First-principles data

When the (W_Hf + V_Hf) complex in m-hafnium oxide (charge -1, spin 1/2, about C1 symmetry, nucleus: O with 2 Hf at 2.11 to 2.22 Å, with the most spin) is calculated with HSE06 hybrid DFT (remark: this charge is never the stable one), the ¹⁷O principal hyperfine coupling constant (smallest in magnitude) is 86.7 MHz, the ¹⁷O principal hyperfine coupling constant (middle by magnitude) is 87.6 MHz, the ¹⁷O principal hyperfine coupling constant (largest in magnitude) is -304 MHz and the A_iso^core(¹⁷O) is 111 MHz.
When Mo(C6H6)(CO)3(a) → Mo(CO)3(a) + C6H6(a) on hydrogen-precovered molybdenum (110) at 11.4 H nm⁻² (surface cell area 1.75 nm²) is calculated with harmonic transition-state theory on optB88-vdW//rev-vdW-DF2 (remark: the same calculation in rev-vdW-DF2 missed its lab check on clean surfaces' barriers; the surface itself rearranges; only an estimate, as no saddle converged; may be too fast, as any rise to the separated fragments isn't counted), the decadic logarithm of the forward rate coefficient in s⁻¹ at 200 °C is -30.7, the decadic logarithm of the forward rate coefficient in s⁻¹ at 300 °C is -22.9, the decadic logarithm of the forward rate coefficient in s⁻¹ at 400 °C is -17.5 and the common logarithm of the reaction probability per surface collision from the gas phase at 300 °C, layer blocking not included is -6.4.